Crystal & Space group & Case & Method & Formation energy [eV atom⁻¹] \\
\hline
La5SbSe4 & I4/mmm & - & PBE & -1.8 \\
Na2CuSb & Cmcm & - & r2SCAN & -0.4 \\
NdPd2O4 & I41/a & - & PBE & -1.5 \\
LiNiF4 & Cmc2_1 & - & r2SCAN+U & -2.2 \\
KGdS2 & R-3m & - & r2SCAN & -2.1 \\
FeSiN2 & Cc & - & r2SCAN & -0.7 \\
KCu2O4 & C2/m & - & r2SCAN+rVV10 & -0.8 \\
RbZnP & P6_3/mmc & - & HSE06 & -0.5 \\
LiNbO3-type MnSnO3 & - & - & r2SCAN+rVV10 & -1.9 \\
Ag2HgS2 & C2/c & - & r2SCAN+rVV10 & -0.1 \\
Cs2Ca3Ge8 & C2/m & - & r2SCAN & -0.4 \\
LiCd13Ti6Cl38 & P1 & - & r2SCAN+U+rVV10 & -1.5 \\
Sr4CrOsTc2O12 & P-1 & - & r2SCAN & -2.4 \\
NaScPb & Pnma & - & r2SCAN & -0.3 \\
Cs2RuCl7 & Fm-3m & - & r2SCAN+rVV10 & -1.4 \\
NaLi2FeF6 & Fm-3m & - & r2SCAN+U & -2.7 \\
LuHCl2 & P6_3/mmc & - & HSE06 & -1.9 \\
ScNbBO & Pmmn & - & PBE & -1.8 \\
K2CrF5 & P4/mmm & - & r2SCAN+U+rVV10 & -3.1 \\
Ti2V3P3 & P63/mcm & - & r2SCAN & -0.9 \\
iridarsenite (IrAs2) & P2_1/c & - & PBE & -0.5 \\
ScMnBe4 & F-43m & spin-unpolarized & r2SCAN & 0.0 \\
Rb2NiCrCl6 & I4/mmm & - & r2SCAN+U+rVV10 & -1.6 \\
Sc3C2Cl & P-3m1 & - & r2SCAN+rVV10 & -1.2 \\